formula; functional; remark; harmonic free energy of adsorption at 10 Pa (200 °C) [eV]; harmonic free energy of adsorption at 10 Pa (300 °C) [eV]; harmonic free energy of adsorption at 10 Pa (400 °C) [eV]
CH₃I on the (321) surface of molybdenum; rev-vdW-DF2; this method missed its lab check on binding energies; -0.19; 0.03; 0.25